Computed values

Calculations on Sn$_3$CoZr$_2$Hf$_3$ in No. 193 with r²SCAN yield an E$_{form}$ of -0.48 eV/atom.

With HSE06, we obtain for TaLi$_3$S$_4$ in No. 217 an E$_{form}$ of -1.17 eV/atom.

With r²SCAN, we obtain for IrLa$_2$O$_6$ in No. 13 an E$_{form}$ of -2.43 eV/atom.

Calculations on beryllium difluoride in No. 38 with PBE yield an E$_{form}$ of -3.23 eV/atom. In the lab, BeF2 (phase not stated) shows a formation enthalpy of -1051.9 kJ/mol (298 K).

Calculations on KMnTe2 in I-4m2 with HSE06 yield an E$_{form}$ of -0.71 eV/atom.

Calculations on FeMnSiN$_3$ in No. 9 with r²SCAN yield an E$_{form}$ of -0.72 eV/atom.

With r2SCAN+U, we obtain for NbMnF$_6$ in No. 225 an E$_{form}$ of -3.15 eV/atom.

Calculations on SnSrLi$_2$S$_4$ in No. 121 with r²SCAN yield an E$_{form}$ of -1.43 eV/atom.

Calculations on K2SnBi2 in Ibam with r2SCAN+rVV10 yield an E$_{form}$ of -0.36 eV/atom.

Calculations on PdCs$_7$P$_2$ in No. 63 with r²SCAN yield an E$_{form}$ of -0.29 eV/atom.

Calculations on Ta$_2$ThZnO$_8$ in No. 3 with r²SCAN yield an E$_{form}$ of -3.09 eV/atom.

With r²SCAN, we obtain for K2NiFeO4 in I-4 an E$_{form}$ of -1.54 eV/atom.

With r2SCAN+rVV10, we obtain for CoThGeH$_2$ in No. 187 an E$_{form}$ of -0.51 eV/atom.

Calculations on hafnium triselenide in No. 11 with HSE06+D3 yield an E$_{form}$ of -1.21 eV/atom.

Calculations on Rb2NiFeO4 in Pc with r2SCAN+U yield an E$_{form}$ of -1.48 eV/atom.

Calculations on aurous chloride in No. 72 with r2SCAN+rVV10 yield an E$_{form}$ of -0.26 eV/atom. In experiments on AuCl (I41/amd), the formation enthalpy is -34.7 kJ/mol, or -0.18 eV/atom (298.15 K).

With r2SCAN+rVV10, we obtain for AuAgI$_2$ in No. 154 an E$_{form}$ of -0.14 eV/atom.

With PBE, we obtain for scandium tellurate in No. 136 an E$_{form}$ of -2.42 eV/atom.

With r2SCAN+U, we obtain for PdNiNa$_2$F$_6$ in No. 7 an E$_{form}$ of -2.31 eV/atom.

With HSE06, we obtain for AgSrSF in No. 129 an E$_{form}$ of -2.17 eV/atom.

Calculations on C$_5$H$_{10}$PN in No. 8 with r2SCAN+D4 yield an E$_{form}$ of -0.08 eV/atom.

Calculations on ZrGe$_2$O$_6$ in No. 12 with HSE06 yield an E$_{form}$ of -2.27 eV/atom.

Calculations on Nb$_2$Mn$_4$O$_{13}$ in No. 12 with r²SCAN yield an E$_{form}$ of -2.19 eV/atom.

With r²SCAN, we obtain for GaBiBa$_3$O$_3$ in No. 176 an E$_{form}$ of -2.15 eV/atom.